First-principles data

At the HSE06 level, CuAu-ordered GaAlAs2 (space group P-4m2) shows a calculated band gap of 1.7 eV.